Computed values

Calculations on the Teᵢ× defect in AuLaSTe (Pbcm) (32-atom supercell, elemental reference states) with DFT (PBEsol) yield a defect formation energy of 2.29 eV.
With BEEF-vdW, we obtain for a neutral Al-on-Sc antisite (site 2 of 2) in YSc4AlN6 (C2/m) (36-atom cell, from the pure elements) (remark: doubtful: it includes the strain energy of another functional's geometry) a defect formation energy of 1.81 eV.
Calculations on the Nᵢ× defect in FeRu₂HfC (P4/mmm) (30-atom supercell, elemental reference states) with DFT (r2SCAN) yield a defect formation energy of 0.70 eV.
Calculations on the V_O× defect (site 2 of 3) in KH₃Cu₂P₂O₈F₂ (C2/m) (36-atom supercell, elemental reference states) with MS-PBEl (remark: doubtful: it includes the strain energy of another functional's geometry) yield a defect formation energy of 3.59 eV.
Calculations on the V_Ru× defect (next to 8 Al) in Al₂Ru₃Ti (P4/mmm) (24-atom supercell, elemental reference states) with optB86b-vdW (remark: doubtful: it includes the strain energy of another functional's geometry) yield a defect formation energy of 1.53 eV.
Calculations on the Rh_La× defect (9-fold site) in RhLa₈Ge₅ (I4̄) (28-atom supercell, elemental reference states) with DFT (PBEsol) yield a defect formation energy of 1.36 eV.
With hybrid DFT (HSE06), we obtain for a neutral Mo vacancy (site 3 of 3) in Nb3Mo9Al4 (P-4m2) (32-atom cell, from the pure elements) (remark: doubtful: it includes the strain energy of another functional's geometry) a defect formation energy of 3.37 eV.
With DFT (PBEsol), we obtain for the W_Ti× defect in W₆Ti (R3̄m) (28-atom supercell, Ti-rich conditions) (remark: doubtful) a defect formation energy of 0.55 eV.
Calculations on the Ti_Zn× defect in Zn₂TiHf (P4/mmm) (32-atom supercell, elemental reference states) with PET-OMat-S (machine-learned potential) yield a defect formation energy of 0.64 eV.
Calculations on the V_Ge× defect in Zn₂BaGeSi (I4mm) (25-atom supercell, elemental reference states) with DFT (PBEsol) yield a defect formation energy of 1.76 eV.
With hybrid DFT (HSE06), we obtain for the V_Cd× defect (site 2 of 2) in ZnCdMg₂O₄ (Pm) (32-atom supercell, elemental reference states) (remark: doubtful: it includes the strain energy of another functional's geometry) a defect formation energy of 5.59 eV.
With DFT-LDA, we obtain for the Gaᵢ× defect in GaBNP (P3m1) (36-atom supercell, elemental reference states) (remark: doubtful: it includes the strain energy of another functional's geometry) a defect formation energy of 6.74 eV.
Calculations on a neutral Zr vacancy in Hf3ZrP4 (P3m1) (32-atom cell, from the pure elements) with PET-MAD-S 1.6 (machine-learned potential) yield a defect formation energy of 3.38 eV.
With hybrid DFT (HSE06), we obtain for the Fᵢ× defect in Ba₂KO₆I (R3̄) (30-atom supercell, elemental reference states) (remark: doubtful: it includes the strain energy of another functional's geometry) a defect formation energy of -0.25 eV.
Calculations on the Ti_V× defect (site 2 of 2) in V₂TaTiO₆ (R3) (40-atom supercell, elemental reference states) with DFT (PBEsol) yield a defect formation energy of -1.51 eV.
Calculations on the V_Ir× defect in Ir₄Mg₈Sr (I4/mmm) (52-atom supercell, elemental reference states) with DFT (r2SCAN) (remark: doubtful: the cell's symmetry or starting geometry may have kept it from a lower structure) yield a defect formation energy of 1.86 eV.
Calculations on a neutral O interstitial in Cu3ZnTe4 (P-43m) (32-atom cell, from the pure elements) with MACE-MPA-0 (machine-learned potential) yield a defect formation energy of -1.14 eV.
With SevenNet-0 (machine-learned potential), we obtain for a neutral Zn interstitial in Ca2Zn3Ga4Al (P-4m2) (30-atom cell, from the pure elements) a defect formation energy of 1.26 eV.
Calculations on the Ag_Li× defect in AgRaLiAs₂ (I4̄m2) (25-atom supercell, elemental reference states) with DFT (PBEsol) yield a defect formation energy of 1.12 eV.
Calculations on the V_Al× defect in AlInB₂N₄ (Pmm2) (32-atom supercell, elemental reference states) with DFT (PBEsol) yield a defect formation energy of 5.08 eV.
Calculations on a neutral Te-on-Sc antisite (next to 6 Sb) in Sc3Sb2Te (P63/mmc) (48-atom cell, from the pure elements) with MS-B86bl (remark: doubtful: it includes the strain energy of another functional's geometry) yield a defect formation energy of 4.51 eV.
Calculations on the Sb_Si× defect in Y₆Si₂SbTe₃ (P1̄) (36-atom supercell, elemental reference states) with DFT (r2SCAN) yield a defect formation energy of -0.91 eV.
With DFT (r2SCAN), we obtain for the Sb_Sc× defect (3-fold site) in Sc₃C₂Sb (P6₃/mmc) (36-atom supercell, elemental reference states) a defect formation energy of 2.30 eV.
With DFT (PBEsol), we obtain for the V_Sb× defect (site 2 of 3) in Ga₃In₄As₄Sb₃ (Cm) (42-atom supercell, elemental reference states) (remark: doubtful) a defect formation energy of 1.12 eV.
Calculations on the V_B× defect (site 2 of 5) in LiB₆C (Amm2) (64-atom supercell, elemental reference states) with r²SCAN+rVV10 (remark: doubtful: it includes the strain energy of another functional's geometry) yield a defect formation energy of 5.43 eV.
With PET-OMAD-S (machine-learned potential), we obtain for the Au_Mg× defect in Au₄YMg₂Sr (R3̄m) (32-atom supercell, elemental reference states) a defect formation energy of 0.19 eV.
Calculations on a neutral Te vacancy (next to 2 Cd and 2 Hg) in CdHg2SeTe2 (Imm2) (30-atom cell, from the pure elements) with DFT (PBEsol) yield a defect formation energy of 1.75 eV.
Calculations on a neutral Al vacancy (next to 5 Al, 5 Co and 4 Ru) in RuCo3CuAl3 (P4mm) (32-atom cell, from the pure elements) with hybrid DFT (HSE06) (remark: doubtful: it includes the strain energy of another functional's geometry) yield a defect formation energy of 3.76 eV.
Calculations on the Cᵢ× defect in TiZr₂N (Immm) (36-atom supercell, elemental reference states) with PET-OMat-S (machine-learned potential) yield a defect formation energy of -1.91 eV.
With MACE-MPA-0 (machine-learned potential), we obtain for the V_Se× defect in BiKSSe (R3m) (28-atom supercell, elemental reference states) (remark: doubtful) a defect formation energy of 2.17 eV.
With DFT (r2SCAN), we obtain for a neutral V-on-Al antisite in V3Al (Fm-3m) (32-atom cell, V-rich) a defect formation energy of -0.46 eV.
With r²SCAN+SOC, we obtain for the V_As× defect in YAsTe (P4/nmm) (48-atom supercell, elemental reference states) (remark: doubtful: it includes the strain energy of another functional's geometry) a defect formation energy of 1.01 eV.